Calculated properties

Calculations on the model's only Zr atom bonded to five O in the amorphous ZrO2 in a stack of amorphous ZrO2 sandwiched between TiN(001) electrodes with PBEsol on r2SCAN geometries (remark: atoms' shifts narrowly missed their lab check; one small model of the interface; the stack has a lower, rebuilt form; the shift's zero is unsure by a few tenths of an eV) yield an initial-state Zr 3d binding-energy shift (relative to the mean line 3 to 5.5 Å from the metal in the amorphous ZrO2) of 0.07 eV.